Simulation summary

Crystal  Space group  Theory  Heat of formation [eV atom⁻¹]
Ni2CuSi4  R-3m  r2SCAN  -0.3